According to r²SCAN+rVV10 with independent particles and HSE06's gap, where absorption reaches 1 per μm, Zr$_2$Br$_3$Cl (Pm) (gap: HSE06, wavelength: 589, thickness: 500) (remark: by direct transitions alone, 0.52 eV above the indirect gap) has a photon energy at which the absorption coefficient reaches 1 μm⁻¹ of 1.11 eV.
According to r²SCAN+rVV10 with independent particles and HSE06's gap, where absorption reaches 1 per μm, BiCaK (P4/nmm) (gap: HSE06, wavelength: 589, thickness: 500) (remark: by direct transitions alone, 0.20 eV above the indirect gap) has a photon energy at which the absorption coefficient reaches 1 μm⁻¹ of 1.67 eV.
At the r²SCAN with independent particles and HSE06's gap, where absorption reaches 1 per μm level, MgNa$_2$F$_4$ (Pbam) (gap: HSE06, wavelength: 589, thickness: 500) shows a photon energy at which the absorption coefficient reaches 1 μm⁻¹ of 8.93 eV.
According to r²SCAN+D4 with independent particles and HSE06's gap, where absorption reaches 1 per μm, RhGaI$_6$ (F222) (gap: HSE06, wavelength: 589, thickness: 500) (remark: by direct transitions alone, 0.35 eV above the indirect gap) has a photon energy at which the absorption coefficient reaches 1 μm⁻¹ of 2.06 eV.
According to r²SCAN+rVV10 with independent particles and G0W0's gap, where absorption reaches 1 per μm, Ni$_3$Rb$_2$Se$_4$ (Fddd) (gap: G0W0, wavelength: 589, thickness: 500) (remark: by direct transitions alone, 0.32 eV above the indirect gap) has a photon energy at which the absorption coefficient reaches 1 μm⁻¹ of 1.60 eV.
According to r²SCAN with independent particles and HSE06's gap, where absorption reaches 1 per μm, BaTa$_2$O$_6$ (barium metatantalate) (P-31m) (gap: HSE06, wavelength: 589, thickness: 500) (remark: by direct transitions alone, 0.26 eV above the indirect gap) has a photon energy at which the absorption coefficient reaches 1 μm⁻¹ of 6.23 eV.
According to r²SCAN with independent particles and HSE06's gap, where absorption reaches 1 per μm, CsGeBr2Cl (Cm) (gap: HSE06, wavelength: 589, thickness: 500) has a photon energy at which the absorption coefficient reaches 1 μm⁻¹ of 1.76 eV.
According to r²SCAN with independent particles and HSE06's gap, where absorption reaches 1 per μm, TaCsB$_2$O$_6$ (Amm2) (gap: HSE06, wavelength: 589, thickness: 500) (remark: by direct transitions alone, 0.59 eV above the indirect gap) has a photon energy at which the absorption coefficient reaches 1 μm⁻¹ of 5.42 eV.
At the r²SCAN with independent particles and HSE06's gap, where absorption reaches 1 per μm level, CdMgSi$_2$P$_4$ (Pc) (gap: HSE06, wavelength: 589, thickness: 500) (remark: by direct transitions alone, 0.48 eV above the indirect gap) shows a photon energy at which the absorption coefficient reaches 1 μm⁻¹ of 2.83 eV.
According to r²SCAN with independent particles and HSE06's gap, where absorption reaches 1 per μm, Cu$_2$Lu$_3$Li$_7$As$_6$ (P31m) (gap: HSE06, wavelength: 1064, thickness: 500) (remark: by direct transitions alone, 1.19 eV above the indirect gap) has a photon energy at which the absorption coefficient reaches 1 μm⁻¹ of 1.70 eV.
At the r²SCAN+U with independent particles and r²SCAN+U's gap, where absorption reaches 1 per μm level, LiMnVO4 (Cmcm) (gap: own, wavelength: 589, thickness: 500) (remark: by direct transitions alone, 0.10 eV above the indirect gap) shows a photon energy at which the absorption coefficient reaches 1 μm⁻¹ of 2.59 eV.
At the r²SCAN with independent particles and G0W0's gap, where absorption reaches 1 per μm level, LiBO$_2$ (lithium metaborate) (I-42d) (gap: G0W0, wavelength: 589, thickness: 500) (remark: by direct transitions alone, 1.09 eV above the indirect gap) shows a photon energy at which the absorption coefficient reaches 1 μm⁻¹ of 11.92 eV.